DFT results

PBEsol on rescaled r2SCAN geometries gives a free-standing 0.21 nm thick (11-20) film of Pd2Al3 (P-3m1) (1 atomic layer) (remark: this method missed its lab check on elements' work functions) a work function of 4.50 eV.
rev-vdW-DF2 predicts that the reaction Rh(EtCp)(cod)* → Rh(cod)* + (EtCp)* on Rh(211) precovered with 11.2 H per nm² (1.78 nm² cell, cod: 1,5-cyclooctadiene) has a Rh-C distance in the transition state (breaking bond) of 3.00 Å, a magnitude of the transition state's imaginary frequency (rigid slab) of 20 cm-1, a net Bader charge on the adsorbate in the transition state of 0.27 e and a zero-point correction to the forward barrier of 0.00 eV.
TASK gives H_i near the o-HfO2(100)/a-SiO2 interface (0.7 Å from interface 1 in a-SiO2, bonded to 1 O for q = +1 and to 1 Si for q = -1) (remark: one site in one model; one charge is only metastable; the same calculation in HSE06 missed its lab check) a transition level above valence band of orthorhombic HfO2 (+1/0) of 6.78 eV.
r2SCAN predicts that diffusion of the pair of substitutional Mg and a vacancy on Si sites along the (114)[1-10] symmetric tilt grain boundary in C11b MoSi2 (remark: not checked against measurements) has a migration barrier (along [1-10]) of 2.56 eV, a migration barrier (along [22-1]) of 4.86 eV and a migration barrier in the easiest direction minus the bulk's of 1.70 eV.